Within DFT (r2SCAN), Sc₆Fe₂Hg (Immm, No. 71) is found to have an enthalpy of formation of -0.14 eV per atom.
Within r²SCAN+rVV10, PtGeS (Pca2₁, No. 29) is found to have an enthalpy of formation of -0.69 eV per atom.
Within DFT (r2SCAN), ThAuSi (P-6m2, No. 187) is found to have an enthalpy of formation of -0.84 eV per atom.
AgAlTeS (Cc, No. 9) was studied in HSEsol, where its enthalpy of formation equals -0.65 eV per atom.
Sr₂CoTeO₆ (R-3, No. 148) was studied in r²SCAN+U, where its enthalpy of formation equals -2.24 eV per atom.
AgCuCdSiTe₄ (I-4, No. 82) was studied in r²SCAN+rVV10, where its enthalpy of formation equals -0.19 eV per atom.
Within DFT (r2SCAN), W3Mn2 (P4/mmm) is found to have an enthalpy of formation of 0.24 eV per atom.
Within DFT (r2SCAN), TiVC₂ (R-3m, No. 166) is found to have an enthalpy of formation of -0.74 eV per atom.